Simulation summary

formula & space group & system & method & remark & result \\
\hline
tetragonal Na$_{2}$MgSiS$_{4}$ & I-42m & - & PBEsol & - & calculated VBM–CBM gap 3.09 eV \\
monoclinic CaCu$_{2}$SiSe$_{3}$Te & Cm & Cm configuration, 44% heteroatomic pairs & PET-MAD-S 1.6 (machine-learned potential) & doubtful & shear modulus (VRH average) 12.73 GPa; modulus of elasticity (Hill average) 35.09 GPa; highest zone-center phonon frequency of the computed cell 413.7 1/cm; energy per atom referenced to the Cm-ordered phase with 54% unlike pairs 9.434 meV atom⁻¹; VRH Poisson's ratio 0.379; longitudinal acoustic velocity (polycrystalline average) 3.691 km s⁻¹ \\
Au3Cu2 & P-3m1 & +3.6% uniaxial strain along [11-20] & BEEF-vdW & - & N(E) within ~0.2 eV of E$_{F}$ 0.307 states/eV per atom; uniaxial stress (tension positive) 0.157 GPa \\
La3Ni2S6 & I4/mmm & +1.2% biaxial strain in the (001) plane & r2SCAN+rVV10+SOC & - & atomic volume 22.0 Å^3/atom \\
tetragonal Mn$_{5}$Fe$_{2}$Ni$_{3}$ & P4/mmm & - & HSE06 & - & net magnetization 2.10 μ_B/atom \\
TaCoSi & P-42m & - & LDA & - & R at 589 nm 47.77 %; index of refraction n for 589 nm light 4.623; extinction coefficient κ (λ = 589 nm) 1.947; extinction coefficient κ (λ = 193 nm) 2.699 \\
orthorhombic Hf$_{4}$Fe$_{4}$Cu$_{2}$Rh$_{2}$AlIn$_{3}$ & Fmm2 & - & HSE12s & not the ground state & N(E) within ~0.4 eV of E$_{F}$ 0.244 states/eV per atom; spin polarization near the Fermi level 27.48 %; largest local spin magnetic moment μ$_{spin}$ 2.915 μ_B \\
Hf2TaNiSi4 & Pmm2 & - & PBEsol+DMFT & - & largest persistent d-electron local moment in the paramagnet 0.000 μ_B; maximum instantaneous local moment of a d shell 0.965 μ_B; m*/m$_{band}$ 1.017 \\